First-principles data

Migration of the As interstitial in monoclinic HfO₂ (charge state -1) was studied in HSE06, where its energy barrier for migration within the (1 0 0) plane equals 1.75 eV.
Within HSE06, Brᵢ in orthorhombic CuHgSeBr (Pmma) is found to have a charge-state transition level (+/0) referenced to the VBM of 0.38 eV, a charge-state transition level (+/0) under the CBM of 1.43 eV, a charge-state transition level (0/-) referenced to the VBM of 1.33 eV and a charge-state transition level (0/-) under the CBM of 0.49 eV.
Mg on Cu's site in BiCuPdSe3 (P212121) (in the growth that favours it most) was studied in r2SCAN with HSE06 band edges (remark: further charges may be stable), where its ΔHf (EF = E_VBM + Eg/2) equals 0.45 eV.
Within HSE06, a (0001)-oriented surface of trigonal NiMn(SeO₄)₂ (P3̄m1) (outermost layer O, subsurface half a plane of Mn and Se, from the bulk band edges) is found to have an IP of 7.6 eV.